DFT results

## LiSbO$_{3}$ [#161]
r2SCAN+rVV10, without spin-orbit coupling, over all directions results
effective mass of electrons: 0.48 mₑ

## AsSeS [#5]
DD-r2SCANH with spin-orbit coupling results
excess of the smallest direct bandgap over the fundamental bandgap at the DD-r2SCANH level: 0.21 eV